Simulation summary

Compound; Space group; Case; Functional; Remark; Paramagnet's gap by DMFT [eV]; Mass enhancement by DMFT; Electronic heat capacity coefficient γ by DMFT, per formula unit [mJ/(mol K²)]; Lasting local moment by DMFT [μB]; Instantaneous local moment by DMFT [μB]
TmScCr4Si4; P4/mmm; double counting: fixed, bands: pbesol, kelvin: 600; PBEsol+DMFT at 600 K with a fixed double counting, paramagnetic; "4f levels left out; 4f moments left out"; 0.0; 3.87; 163.6; 1.96; 2.74